Simulation summary

an O vacancy holding one H in amorphous InGaZnO4 of low density (5.53 g/cm³), charge -1, with H bonded to Zn at 1.66 Å, Ga at 1.71 Å, and 2.45 Å from the nearest O by r²SCAN (remark: a learned potential made the glass; this method's wavenumbers just missed their lab check) -> ω_max of H (harmonic) 1743 cm⁻¹, Bader charge of the hydrogen atom -0.46 e
(101) face of alpha-cristobalite SiO2 carrying 4.9 hydroxyls per square nanometre as single silanols, surface O atom (bonded to H and Si, and to Ru of the adsorbate; donating an H bond to O; 0.1 Å below the adsorbate-free surface's top heavy atom) beside the adsorbed product of the step O-H* + Ru(EtCp)(dmpd) → O-Ru(dmpd)* + EtCpH (dmpd = 2,4-dimethylpentadienyl), surface coverage 0.61 nm⁻² by HSE06 ΔSCF on r2SCAN+rVV10 geometries (remark: its lab check passed, but had no case like this; the product may have lower forms) -> O 1s BE (vs. E_vac of the adsorbate-free surface, one-point calibration to experiment) 538.96 eV, XPS chemical shift of O 1s from the substrate component 1.01 eV
ordered Hf0.5Zr0.5O2 (Pc), Ti atom occupying a Hf lattice site (TiHf), polar orthorhombic phase, Hf and Zr in alternate (001) planes, charge -2, spin 1, about C1 symmetry, nucleus: Zr with 7 O at 2.05 to 2.34 Å, 3.38 Å from the atom with the most spin by PBEsol on HSE06 geometries (remark: hardly checked against measurements for such a metal; the isotropic part is numerically unsure by about 3 MHz; the isotropic part lacks core polarization) -> a_iso(⁹¹Zr) 4.78 MHz
reaction Pt(CH3)(Cp)* → Pt(Cp)* + CH3* on Si-terminated PtSi(011) (axes b < a < c) by harmonic transition-state theory on rev-vdW-DF2 (remark: this method missed its lab check on barriers; the saddle is mainly another motion than the bond's breaking) -> 300 °C reverse rate constant per site at unit coverages, log10(k/s⁻¹) -1.0
amorphous In-Ga-Zn oxide (In:Ga:Zn = 2:1:1), 18 Ga atoms, defect-free, quenched sample 6 by r²SCAN (remark: not checked against measurements; a learned potential made the glass) -> initial-state Ga 1s XPS shift (std. dev. over atoms) 0.19 eV, min. Ga 1s ΔEB (initial state, vs. mean) -0.39 eV, ΔBE_max(Ga 1s) (initial-state approximation, referenced to the site average) 0.33 eV
pristine Ru(0001), ordered monolayer of the thiol C12H26S (R-SH → RS* + ½ H2, R = dodecyl), 5.29 × 10¹⁴ molecules/cm², 1 per cell by rev-vdW-DF2 (remark: this kind of calculation missed its lab check; such tilts were far too large) -> tilt angle of the tails relative to the surface normal 2 deg
beta-Ga2O3 (C2/m), N on O's site, on the O site with 3 Ga neighbours at a mean 1.87 Å, net spin 1 μB at charge +2 and 0 μB at charge +1, in a metastable form at charge +2 by HISS (remark: such values missed their lab check) -> vertical emission energy for radiative electron capture at charge state +2 3.25 eV
Al3Pd2 (P-3m1), Al self-interstitial (Al_i), lowest-energy non-dumbbell interstitial found, in an open site by r2SCAN + dilute-defect thermodynamics (remark: not checked against measurements) -> Arrhenius formation energy at 300 °C at exact stoichiometry 0.62 eV, Arrhenius formation energy at 300 °C in Al-rich material (0.2 at.% excess Al) 0.39 eV, Arrhenius formation energy at 300 °C in Pd-rich material (0.2 at.% excess Pd) 1.02 eV